Computed values

We ran GGA-PBEsol on Al on Ge's site next to Sb on Ge's site in diamond-cubic Ge [Fd-3m] (at the measured lattice, charge 0, C3v symmetry) and found that its mean distance from Al to 3 Ge neighbours (for the defect's Al, 64-site cell, one k-point) is 2.422 Å.